Simulation summary

TaWMoC3 (R3)
functional: PET-OMAD-S (machine-learned potential)
formation enthalpy: -0.3 eV/atom

T′-La2CuO4 (#139), +1% isotropic strain within the (001) plane
functional: PET-OMAD-S (machine-learned potential)
strain energy Es: 2.670 meV/atom
avg. in-plane stress (+ = tension): 2.998 GPa

AuCuCoSn (P3m1), at 10 GPa
functional: PET-OMat-S (machine-learned potential)
volume per atom: 16 Å³ per atom

CaPdP (#194)
functional: HSE06
mean density of states in a window of roughly ±0.2 eV centred on EF: 0.379 states/eV per atom

cubic perovskite MgRbCl3
functional: DSH
computed smallest direct gap: 7.772 eV

LaRu2SiAs (I4mm), +1% biaxial strain in the (001) plane
functional: r2SCAN
lowest optical-branch frequency at the BZ center (negative for an imaginary mode): 111.5 1/cm

half-Heusler ZrPtSn, uniaxial strain ∥ [001]: -1.5%
functional: r2SCAN
remark: without LO-TO splitting
top zone-centre optical mode: 200 1/cm

Al2SeS (P2/m)
functional: evGW@r2SCAN
computed band gap: 3.1 eV

CuCl3 (C2/m), -3.6% uniaxial strain along [001]
functional: HISS
computed band gap: 1.9 eV

InGa2TeSe2 (#156), +2.4% isotropic strain within the (0001) plane
functional: r2SCAN+D3(BJ)
remark: without LO-TO splitting
top zone-centre optical mode: 283 1/cm

Ba4GeP (#123)
functional: PBEsol
remark: doubtful
resistivity ρ at 300 K: 98 μΩ cm

Li2GeSSe2 (Cmc21)
functional: HISS
computed smallest direct gap: 3.445 eV